With LAK on r²SCAN geometries, we obtain for an In atom (bonded to 5 O at 2.00 to 2.33 Å) in amorphous In-Ga-Zn-O (In:Ga:Zn = 3:1:2) (defect-free, quenched sample 7) (remark: such values missed their lab check, which had only other elements; a learned potential made the glass) a C_Q(¹¹⁵In) of -307 MHz. With HSE06 on r²SCAN geometries, we obtain for an In atom (bonded to 6 O; 3.66 Å from the defect) at interstitial H (charge +1; as a hydroxyl; nearest metals Ga at 2.4 Å, In at 2.5 Å, In at 2.7 Å, In at 2.9 Å and In at 3.0 Å) in InGaZnO<sub>4</sub> in the amorphous phase (remark: such values missed their lab check, which had only other elements; a learned potential made the glass) a C_Q(¹¹⁵In) of 175 MHz.